Simulation summary

Q: What does r2SCAN-D4//ωB97X-D3(BJ) give for the gas-phase ion-pair formation e⁻ + Ga(NHMe)3 → Ga(NHMe)2⁻ + NHMe⁺ (rearranged) + e⁻ (remark: not checked against measurements)?
A: The thermochemical reaction threshold ΔE(0 K) is 7.91 eV.

Task: estimate the r2SCAN+rVV10 result for w-AlN:In with In at 16.7% of cation sites, filling adjacent (0001) cation layers successively (stress-free, Al40In8N48 cell).
Answer: Q_Bader(Al), mean 2.50 e, Q_Bader(In), mean 1.54 e and Q_Bader(N), mean -2.34 e

Q: What does ωB97M(2) with measured sublimation enthalpies give for the reaction MoHCp(CO)3(g) + 3/4 chd(g) → Mo(s) + 3/4 C6H6(g) + CpH(g) + 3/8 CH2CHCCH(g) + 3/2 CO2(g) (chd: 1,3-cyclohexadiene) (remark: the same calculation in ωB97M-V missed its lab check)?
A: The reaction enthalpy at 298 K is 0.01 eV.

Q: What does transition-state theory on ωB97M-V//r2SCAN+rVV10 give for the reaction Mo(CO)6 → Mo(CO)5* + CO at a full inhibitor layer of methanesulfonic acid (bound by MeSO3H + OH* → CH3SO3* + H2O; 3.6 per nm²) on non-crystalline Al2O3 with 7.2 surface OH groups per square nanometer (1.11 nm² cell, gas at 10 Pa) (remark: not checked against measurements; an unconfirmed saddle; one patch of a glass that a learned potential made; the slab has a lower form; with estimated vibrations)?
A: The decadic logarithm of the rate coefficient in s⁻¹ for reaction out of the adsorbed state at 250 °C is -13.8.

Q: What does r2SCAN+rVV10 give for the band of the bend of OH bonded to Si (mixed with the motion of the slab's own bonds; 9 modes per cell) on Si(111) slab bearing a single chemisorbed OH on every top-layer atom (1.2 nm² cell) (remark: not checked against measurements; this method's intensities are noisy on Si and Ge, and weak ones by twofold or more; an idealized termination)?
A: The infrared intensity I_⊥ (per cell, field perpendicular to the surface plane) is 320 km/mol.

Q: What does r2SCAN give for a Ga atom (bonded to 5 O; 2.99 Å from the defect) at an O vacancy holding two H (charge 0; as two H on metals; the missing O was bonded to 1 Ga and 3 Zn; nearest metals Zn at 1.7 Å, Zn at 1.9 Å, Zn at 1.9 Å, Ga at 2.4 Å and In at 3.5 Å) in amorphous In-Ga-Zn oxide (In:Ga:Zn = 1:2:1) (remark: such values missed their lab check; a learned potential made the glass; includes a lasting rearrangement of the glass)?
A: The ⁷¹Ga quadrupolar coupling constant C_Q is 14.0 MHz and the quadrupole asymmetry parameter η is 0.37.

Q: What does r2SCAN+rVV10 give for a substrate-free film comprising 5 (111) cation planes of the cubic ZrO2 crystal (P-43m) (at -3% biaxial strain, bare, held to its symmetry) (remark: the same calculation in HSE06 missed its lab check; keeps its phase only while its symmetry is held; the k-mesh can miss a band edge)?
A: The ionization energy (IE) from the bulk VBM at the face with positive polarization charge is 7.32 eV and the IE from the bulk valence band edge (P⁻ face) is 7.82 eV.

Q: What does r2SCAN-D4//ωB97X-D3(BJ) give for the precursor complex for gas-phase formation of W(CH3O)(OH)F4 by addition of WOF4 and CH3OH (singlet) (remark: not checked against measurements)?
A: The enthalpy at 298 K with respect to the infinitely separated reactants is -44.7 kJ mol⁻¹.

Task: estimate the r2SCAN result for Ge on Ga's site with added H near the interface of amorphous Al2O3 on amorphous InGaZnO4 (2.2 Å into the amorphous InGaZnO4 from interface 1) (remark: one site in one model; shallow levels aren't counted).
Answer: charge state stable throughout the band gap of amorphous InGaZnO4 2 e

Task: estimate the harmonic transition-state theory on optB88-vdW//rev-vdW-DF2 result for the reaction acac* + N2H4* → Hacac* + NH2NH* on Ru(10-15) (Hacac: acetylacetone (enol), acac: acetylacetonate) (remark: the same calculation in rev-vdW-DF2 missed its lab check on barriers).
Answer: log10 of the forward reaction rate per site in s⁻¹ at unit coverages and 200 °C 8.2, log10 of the forward reaction rate per site in s⁻¹ at unit coverages and 300 °C 9.1, log10 of the forward reaction rate per site in s⁻¹ at unit coverages and 400 °C 9.6 and base-10 logarithm of the per-site reverse rate constant in s⁻¹ at 300 °C and unit coverages 10.8

Q: What does scalar-relativistic Hartree-Fock give for the isolated neutral Li–Br diatomic system (lowest electronic state found, spin-unrestricted) (remark: unlike r2SCAN's)?
A: The N↑ − N↓ at 0.125 Å separation is 2.

Q: What does binary-encounter-Bethe (BEB) theory on Hartree-Fock orbitals with an ωB97M-V threshold give for gaseous RuCp (name: (cyclopentadienyl)ruthenium) (remark: not checked against measurements; Hartree-Fock's electronic state may differ from DFT's)?
A: The total electron ionization cross section at 50 eV is 17.1 Å², the total electron ionization cross section at 70 eV is 17.9 Å², the total electron ionization cross section at 100 eV is 17.3 Å², the total electron ionization cross section at 200 eV is 13.8 Å², the total electron ionization cross section at 500 eV is 8.11 Å² and the total electron ionization cross section at 1000 eV is 4.92 Å².

Task: estimate the PBEsol result for polar orthorhombic (Pca21) HfO2 with Ca on 3.12% of the cation sites and compensating vacancies on 1.56% of the O sites ((001) film at -1% biaxial strain, one quasi-random Hf31CaO63 cell) (remark: not checked against measurements).
Answer: orientationally averaged static dielectric constant, clamped cell 21.3, κ along the surface normal of the film (static, fixed strain) 22.2, average ion-clamped dielectric constant ε_∞ 5.07, clamped static relative permittivity along a (long axis) 19.1, ε_22(0), electronic plus ionic, at fixed strain 22.7 and static dielectric constant along the polar c axis at fixed strain 22.2

Q: What does PBEsol give for the band of the bend of GeH bonded to two Ge and Si (2 modes per cell) at the reacting site before the step Si-H* + Hf(NMe2)4 → Si-Hf(NMe2)3* + HNMe2 on Si0.5Ge0.5(100)-(2×1), with one H on each dimer atom (1.2 nm² cell) (remark: not checked against measurements; one random arrangement of the alloy; rough, from few k-points)?
A: The infrared band strength per cell, summed over the two in-plane axes is 990 km/mol.

Q: What does DD-PBE0 give for a-In-Ga-Zn-O (In:Ga:Zn = 5:1:6) containing an O_i defect (at a site where it rests at charge 0 as a peroxide ion, with O bonded to Zn at 1.97 Å, Zn at 1.99 Å, and O bonded to In at 2.15 Å, In at 2.24 Å) (remark: a learned potential made the glass; not checked against measurements, and a related check on crystals missed; one site in one model)?
A: The E_CBM - E(2-/0) is 0.75 eV and the E(2-/0) - E_VBM is 2.22 eV.

Q: What does LDA on r2SCAN+rVV10 geometries give for Mg_Al complexed with Hf_Al at the (21-30) wall between 180° domains in wurtzite-structured AlN (an IDB* with a kink every 2½ cells, whose step moves those kinks, charge 0, defect at (0.333, 0.667, 0) and (-0.333, 0.333, -0.5) of the non-polar parent's cell, one defect per 82 Å² of wall) (remark: not checked against measurements)?
A: The defect-to-DW binding energy (positive means attraction) is 0.053 eV and the magnitude of ΔE between the domains on either side of the wall is 0.078 eV.

Q: What does ωB97M-V/C-PCM//B3LYP-D4 give for the aqueous-phase oxidation of GeH2(OH)-SGeH3 (a model cluster for GeS2) with Br2 at the Ge-S bond (3 further explicit waters, etchant at 1 mol/L, multistep oxidation) (remark: this method missed its lab check; no saddle was found, so a constrained structure stands in for it; in ωB97M-V/SMD it lies below a neighboring minimum, so is no barrier from that side)?
A: The first transition-state free energy referenced to the reactants at infinite separation (sulfur–bromine bond formation, 25 °C) is 31.4 kJ mol⁻¹ and the Gibbs energy of the fourth transition state relative to the separated reactants (Br-Br breaks, 25 °C) is -20.0 kJ/mol.

Q: What does r2SCAN ΔSCF on r2SCAN+rVV10 geometries give for an N atom (bonded to H and 2 C; donating an H bond to N) of gaseous N,N'-dimethyl-2,4-pentanediimine (enamine) (Hnacnac) (isolated molecule)?
A: The N 1s ionization potential (IP, relative to vacuum, aligned to one experimental line) is 404.39 eV, the shift in N 1s core ionisation energy relative to nitrogen attached to 3 H in NH3 gas is -1.13 eV, the initial-state contribution to the nitrogen 1s chemical shift from nitrogen with 3 bonded hydrogen neighbours in NH3 vapour is 0.74 eV and the screening contribution to the N 1s binding energy shift with respect to N bound to 3 H atoms in gaseous NH3 is -1.87 eV.

Q: What does transition-state theory with Eckart tunneling on PW6B95-D3(BJ)//ωB97X-D3(BJ) give for the gas-phase ligand exchange WH2Cp2 + Al(CH3)3 → WH(CH3)Cp2 + AlH(CH3)2 (remark: not checked against measurements)?
A: The log10(k_∞/cm³ molecule⁻¹ s⁻¹) at 100 °C is -35.2, the log10(k_∞/cm³ molecule⁻¹ s⁻¹) at 200 °C is -31.1, the log10(k_∞/cm³ molecule⁻¹ s⁻¹) at 300 °C is -28.3 and the log10(k_∞/cm³ molecule⁻¹ s⁻¹) at 400 °C is -26.4.

Q: What does r2SCAN ΔSCF on r2SCAN+rVV10 geometries give for a Cl atom (in Cl3Hf; bonded to Hf, and to Hf of the surface) of the adsorbed product of the step O-H* + HfCl4 → O-HfCl3* + HCl on non-crystalline HfO2 carrying 6.7 OH per nm² of surface (coverage 0.84 per nm²) (remark: its lab check passed, but had no case like this; one small patch, and a learned potential made the glass; the product may have lower forms)?
A: The Cl 2p3/2 BE (vs. E_vac of the adsorbate-free surface, one-point calibration to experiment) is 203.26 eV.

Q: What does r2SCAN-D4//ωB97X-D3(BJ) give for dissociative electron capture by gaseous Si2Br6 to give SiBr3SiBr2⁻ and atomic bromine (parent molecule: hexabromodisilane) (remark: not checked against measurements)?
A: The thermochemical reaction threshold ΔE(0 K) is 0.57 eV.

Task: estimate the LAK on r2SCAN geometries result for 3C-SiC (F-43m) with Al on 1.56% of the C sites (7.6×10²⁰ cm⁻³) (periodic array of neutral dopants, at the undoped r2SCAN lattice, no spin-orbit coupling) (remark: not checked against measurements).
Answer: net magnetisation per impurity atom 1 μB, on-site magnetic moment of aluminum 0.15 μB and contribution of Al's neighbours to the magnetic moment 0.20 μB

Task: estimate the LDA result for (Sr, F) co-doped anatase TiO2 (1 Sr_Ti + 2 F_O in 16 f.u.) (lowest arrangement found, stress-free, space group P-4m2, the ideal anatase cell's axes a ≤ b) (remark: the same calculation in PBEsol on the r2SCAN+rVV10 structure missed its lab check).
Answer: ε_∞,aa 6.20, clamped-ion permittivity along the b axis 6.20 and high-frequency dielectric constant along c 5.85

Q: What does RPBE//rev-vdW-DF2 give for HfCp adsorbed on Hf/N-terminated HfN(100) (remark: the same calculation in rev-vdW-DF2 missed its lab check; the program warned about an electronic state)?
A: The E_form (ref. Hf(s), CH4(g), H2(g)) is 6.31 eV.